First-principles data

MACE-MPA-0 (machine-learned potential) predicts that the (110) surface of Hf3TiPd2 [P4mm] (9.1 Å film) has a surface energy of 1.62 J/m2.

r²SCAN predicts that Cs2KI3 (11-20) [P-3m1] (10.5 Å thick) has a surface energy of 0.16 J/m2.

r2SCAN+rVV10 predicts that ZrPd3 (100) [I4/mmm] (7.9 Å thick) (remark: doubtful: it includes the strain energy of another functional's geometry) has a surface energy of 2.28 J/m2.

PET-OMat-S+D3(BJ) (machine-learned potential) predicts that RbScGeCl6 (11-20) [P312] (6.7 Å thick) has a surface energy of 0.18 J/m2.

PET-OMat-S (machine-learned potential) predicts that Sc5Ru4Au (110) [P4/mmm] (9.1 Å thick) has a surface energy of 1.62 J/m2.

HSE gives Ni8Ga2Sb (001) [C2/m] (5.5 Å thick) (remark: doubtful: it includes the strain energy of another functional's geometry) a surface energy of 1.96 J/m2.

r2SCAN+D3(BJ)-ATM predicts that SrRuSb2 (100) [P4/nmm] (6.5 Å thick) has a surface energy of 1.13 J/m2.

HSE gives ordered GaP0.6As0.4 (010) [Cm] (3.9 Å thick) a surface energy of 0.59 J/m2.

r²SCAN predicts that the (100) surface of AgPbSeF [P4/nmm] (8.2 Å film) has a surface energy of 0.41 J/m2.

vdW-DF-C09 predicts that MgPb4Se5 (100) [C2/m] (18.3 Å thick) (remark: doubtful: it includes the strain energy of another functional's geometry) has a surface energy of 0.63 J/m2.

DFT-LDA predicts that Cs2PdH4 (100) [P42/mnm] (15.3 Å thick) (remark: doubtful: it includes the strain energy of another functional's geometry) has a surface energy of 0.21 J/m2.

MACE-MPA-0 (machine-learned potential) gives the (101) surface of Hf2Au3 [P4/nmm] (10.2 Å film) a surface energy of 1.59 J/m2.

r2SCAN+D3(BJ)-ATM predicts that the (11-20) surface of Ga4NP2Sb [P3m1] (5.7 Å film) has a surface energy of 0.52 J/m2.

PET-OMAD-S (machine-learned potential) gives Pt8PdCu2 (100) [C2/m] (13.4 Å thick) a surface energy of 2.03 J/m2.

DFT-LDA gives MnCo5 (101) [P4/mmm] (7.1 Å thick) (remark: doubtful: it includes the strain energy of another functional's geometry) a surface energy of 3.62 J/m2.

Stillinger-Weber (force field) predicts that ordered ZnS0.25Se0.75 (11-20) [P3m1] (9.8 Å thick) has a surface energy of 0.99 J/m2.